At the DFT-r2SCAN level, a germanium atom occupying an indium lattice site in Ti3Ir4In (space group P4/mmm, no. 123) (substitution level 1/4) shows a unit-cell parameter a of 4.126 Å, a cell length c of 7.117 Å, a doped-site bond distance d_avg, averaged over the 12 nearest neighbours of 2.764 Å and a relative change in volume per atom of -1.109 %. According to DFT-HSE06, a bismuth atom occupying a tellurium lattice site in CdGa2Se2Te2 (space group C2, no. 5) (substitution level 1/10) has a unit-cell parameter a of 8.349 Å, a b of 11.37 Å, a cell length c of 5.986 Å, a doped-site bond distance d_avg, averaged over the 3 nearest neighbours of 2.766 Å and a relative change in volume per atom of 0.704 %. According to DFT-r2SCAN, a sulfur atom occupying a phosphorus lattice site in BaAs2P (space group C2/m, no. 12) (substitution level 1/8) has a unit-cell parameter a of 12.00 Å, a b of 8.010 Å, a cell length c of 4.969 Å, a doped-site bond distance d_avg, averaged over the 3 nearest neighbours of 2.526 Å and a relative change in volume per atom of 0.806 %. At the DFT-r2SCAN level, bromine on a lattice site in hexagonal-diamond germanium (space group P63/mmc, no. 194) (substitution level 1/48) shows a unit-cell parameter a of 4.030 Å, a cell length c of 6.630 Å, a doped-site bond distance d_avg, averaged over the 4 nearest neighbours of 2.806 Å and a relative change in volume per atom of 2.348 %.